First-principles data

- 4H-silicon carbide in P6$_{3}$mc, O dopant on a C site complexed with an interstitial O atom, 4H polytype, charge +1, spin 1/2, on the hexagonal site of C, about Cs symmetry, nucleus: Si with 4 C at 1.86 to 1.89 Å, 2.97 Å from the atom with the most spin, mean of 2 alike: HSE06 (remark: this charge is never the stable one) atomic spin population (Voronoi partitioning) 0.017 electrons, s contribution to the site's PAW-sphere spin magnetisation 0.003 electrons, site-projected net spin of p character (PAW sphere) 0.003 electrons, d-projected spin magnetization within the atom's PAW sphere 0.004 electrons